DFT results

Compound, Space group, System, Theory, Remark, Result
CsGa4O(OH)3F8, Cm, "gap: G0W0, wavelength: 589, thickness: 500", r²SCAN with independent particles and G0W0's gap, -, spread of the onset of absorption between polarisations 0.95 eV; absorption coefficient at 589 nm 0.00 per μm; limiting solar efficiency of a film 500 nm thick 0.0 %; electronic permittivity by independent particles 2.10; Abbe number 99.0
Ca2Cd2As2Se, R-3m, -, DFT-HSE06, -, calculated least direct gap 1.69 eV
Ta₂TiS₆, "P6₃/mcm, hexagonal", (0001) face, DFT-r2SCAN, -, work function 6.13 eV
Be₂TeO₅, "C2/c, monoclinic", (110) face, DFT-r2SCAN, -, surface energy 0.97 J/m²
MgZn2Be2Te5, I-4m2, -, G0W0 with spin-orbit coupling, -, calculated band gap 2.58 eV
MgSi₈As₁₀, "C2/m, monoclinic", -, r²SCAN+rVV10, -, volume 21.6 Å³ per atom
PbSrSiO₅, "C2/c, monoclinic", -, DFT-r2SCAN, -, calculated band gap 2.15 eV
Pr₄Ca₃C₂Br₁₀, "P1̄, triclinic", -, r²SCAN+rVV10, 4f moments left out, net moment 0.00 μB per atom
NaMgScGe2Se6, P312, -, r²SCAN+rVV10, -, energy of formation -1.06 eV per atom
InCuSiS₄, "I4̄, tetragonal", -, r²SCAN+rVV10, -, energy of formation -0.70 eV per atom
CaMgO2, Pnma, -, DFT-r2SCAN, -, bulk modulus 127 GPa
MgAl2O4, R3m, -, DFT-HSE06, -, calculated band gap 6.63 eV